1. rhombohedral TaCs3SeTe3 in R3m, #160: HSE06 computed smallest direct gap 2.387 eV
2. tetragonal RhMo2Ta3 in P4/mmm, #123: LDA DOS within ~0.2 eV of EF 0.670 states/eV per atom
3. KLiGeF6 in P312: r2SCAN electron effective mass m* 0.70 m0
4. monoclinic KSeBiS in Cm, #8: PBE0 (remark: doubtful: the cell is unstable against strain in DFT) G_VRH 6.47 GPa, Young's modulus (Voigt–Reuss–Hill average) 16.42 GPa, Poisson's ratio from the Hill-averaged bulk and shear moduli 0.268, polycrystalline longitudinal sound velocity 2.150 km/s, polycrystalline transverse sound velocity 1.210 km/s, Debye temperature from elastic constants 124.1 K